DFT results

Formula	Symmetry	Method	ρ [g/cm3]	avg. NN distance rNN [Å]	Lattice parameter a [Å]	Unit cell dimension b [Å]	c-axis length [Å]	Mean first-shell distance at the Se site [Å]
C7H7NO3Se	#2	HSE06+D3	1.974	1.198	6.275	7.700	8.114	1.664